Crystal	Symmetry	Case	Theory	Remark	Result
ScIrGe	Pnma	(101) surface	r²SCAN	on (101), with the saddle 0.14 eV below the gas	barrier to splitting gaseous H2 in r2SCAN 0 eV
In3Ir	P42/mnm	-	r2SCAN+rVV10	-	density 10.05 g/cm³; energy above competing phases 17 meV/atom; cohesive energy 4.13 eV/atom; states at Fermi level 0.18 per eV per atom
Zn4Ir2Pr	P42/mnm	neutral Pr vacancy defect (Vac_Pr), Pr-rich regime	r²SCAN	-	formation energy 4.78 eV
Au2BaO4	I41/a	-	r²SCAN	without LO-TO splitting	highest zone-center phonon 625 cm⁻¹
InBi3S6	P21/m	-	r2SCAN+rVV10	-	calculated band gap 1.45 eV
InBiBa2S5	Cmc21	-	r²SCAN	-	binding energy of a hydrogen-like donor 11.8 meV; orbital radius of a hydrogen-like donor 25.7 Å; static permittivity that screens a point charge 24.2
BaCaNi	P21/m	(001) surface	learned potential, on a structure that it relaxed and DFT didn't	-	adsorption energy of CO by a learned potential, on a structure that it relaxed and DFT didn't -0.83 eV
NiK4O4	P42/nmc	-	r²SCAN	-	magnetic moment 0.00 μB per atom
Pb2Pd3Te	Cmcm	-	r²SCAN	-	density 10.86 g/cm³; energy above competing phases 34 meV/atom; cohesive energy 3.71 eV/atom; states at Fermi level 0.44 per eV per atom
SnZr11	P63/mmc	NM calculation	r²SCAN	-	volume 23.1 Å³ per atom
Ti2Ta4Nb5	P-1	(03-1) surface	r²SCAN	-	work function 4.65 eV
In5As3Se3	Cm	-	HSE06	-	calculated least direct gap 1.07 eV; density 5.32 g/cm³; energy above competing phases 6 meV/atom